The silicon self-interstitial ($\mathrm{Si_{i}}$) in β-silicon carbide (3C polytype, charge +1, spin 1/2, about Cs symmetry, nucleus: C with 4 Si at 1.80 to 1.89 Å, 4.01 Å from the atom with the most spin) was studied in DD-PBE0 on HSE06 geometries (remark: this charge is never the stable one; the state is in doubt), where its A$_{iso}$(¹³C) equals 24.0 MHz, its axial component b of the carbon-13 hyperfine tensor (A∥ = a + 2b) equals 1.29 MHz and its local spin population from Voronoi analysis equals 0.014 electrons.